Simulation summary

With DFT (r2SCAN), we obtain for Ca2O4Pt (space group Pbca) a shear modulus of 54 GPa and a Young's modulus of 144 GPa.

With rev-vdW-DF2, we obtain for BaMg(O2)2 (space group P4/mmm) a formation energy of -1.74 eV per atom.

With r2SCAN+rVV10, we obtain for LuMn2PbTe8 (space group P4mm) a largest atomic moment of 4.17 μB, a magnetisation of 0.00 T, a size of the spin polarisation at Fermi level of 0.00 % and a lead of parallel spins over the best other order of -389 meV per magnetic atom.

Calculations on 2H-MoS2 (space group P63/mmc) (temperature: 300) with Boltzmann equation in r2SCAN+D4 yield a mean lattice thermal conductivity in r2SCAN with dispersion forces at 300 K of 68.4 W/(m K), a lattice thermal conductivity in its worst direction at 300 K by the Boltzmann equation in r2SCAN of 3.77 W/(m K), a ratio of the best direction's lattice thermal conductivity to the worst's at 300 K by the Boltzmann equation in r2SCAN of 26.72, a mean width of the phonons, as a share of their frequency, at 300 K by the Boltzmann equation in r2SCAN of 0.19 % and a share of the lattice thermal conductivity that is tunnelling between modes at 300 K by the Boltzmann equation in r2SCAN of 0.04 %. As measured, it has a thermal conductivity of 50 W/(m K) (multilayer, approximate).

Calculations on BaHo2PdO5 (space group P4/mbm) with hybrid DFT (HSE06) (remark: 4f levels left out) yield a theoretical least direct gap of 4.01 eV.

With a learned potential, on a structure that the potential relaxed and DFT didn't, we obtain for Ba2HNb2O5 (space group I4/mmm) a volume by a learned potential, on a structure that it relaxed and DFT didn't of 13.58 Å³ per atom, a formation energy by a learned potential, on a structure that it relaxed and DFT didn't of -2.612 eV per atom and an energy above rivals by a learned potential, on a structure that it relaxed and DFT didn't of 98 meV per atom.

Calculations on CaFLaO4 (space group Cmcm) with DFT (r2SCAN) yield a strongest Raman line above 50 cm⁻¹ of 875 cm⁻¹, a scattering efficiency of the strongest Raman line above 50 cm⁻¹ of 124.2 10⁻⁹ per cm and steradian, a scattering efficiency of all the Raman lines above 50 cm⁻¹, longitudinal ones aside of 316.9 10⁻⁹ per cm and steradian, a share of the strongest Raman line in the spectrum's area of 39 % and a highest vibration at Γ, without the longitudinal shift of 880 cm⁻¹.

Calculations on Ge5S18 (space group P2) with optB86b-vdW yield a formation energy of -0.19 eV per atom.

Calculations on beryllium oxide (BeO) (space group P6_3mc) with DFT (r2SCAN) yield a density of 3.02 g/cm³, an energy above competing phases of -2956 meV/atom and a cohesive energy of 6.27 eV/atom. In the lab, BeO (alpha, hexagonal, P63mc) shows a density of 3 g/cm³. In the lab, BeO (hexagonal, P63mc) shows a cohesive energy of 6.07 eV per atom (atomization enthalpy at 298 K, thermochemical cycle).

Calculations on rubidium bismuth molybdate (RbBiMo2O8) (space group P-3m1) with DFT (r2SCAN) yield a magnetic moment of 0.00 μB per atom.

With revTPSS, we obtain for BaCsK4 (space group P-3m1) a theoretical band gap of 0.00 eV.

Calculations on AgAl3K2Te6 (space group C2/c) (temperature: 300) with Boltzmann equation in PET-MAD, on a structure that the potential relaxed and DFT didn't yield a mean lattice thermal conductivity at 300 K by the Boltzmann equation in a learned potential of 0.50 W/(m K), a lattice thermal conductivity in its best direction at 300 K by the Boltzmann equation in a learned potential of 0.64 W/(m K), a lattice thermal conductivity in its worst direction at 300 K by the Boltzmann equation in a learned potential of 0.29 W/(m K), a ratio of the best direction's lattice thermal conductivity to the worst's at 300 K by the Boltzmann equation in a learned potential of 2.24, a mean lattice thermal conductivity with one isotope of each element at 300 K by the Boltzmann equation in a learned potential of 0.50 W/(m K) and a mean width of the phonons, as a share of their frequency, at 300 K by the Boltzmann equation in a learned potential of 3.20 %.

With hybrid DFT (HSE06), we obtain for Al3Sb4 (space group R3m) a theoretical band gap of 0.91 eV.

Calculations on La2Y (space group P6_3/mmc) (spin-orbit: if heavy) with isotropic Eliashberg theory in r2SCAN (remark: relaxed again to a volume 9% larger than its try's) yield a superconducting temperature by isotropic Eliashberg theory in r2SCAN, with any correction for spin-orbit coupling of 13.5 K.

Calculations on palladium diarsenide (PdAs2) (space group C2/c) with HSEsol yield a magnetic moment of 0.00 μB per atom.

With DFT (r2SCAN), we obtain for LiMg8Y (space group P3m1) a volume of 23.7 Å³ per atom.